{"compound": "ScNbO4(110) (P2/c) with an AlInAs2(100) (P-4m2) [zincblende (110)] overlayer", "method": "r2SCAN+rVV10 with HSE06 band edges", "valence offset (film less substrate) [eV]": 3.36, "conduction offset (film less substrate) [eV]": -0.38}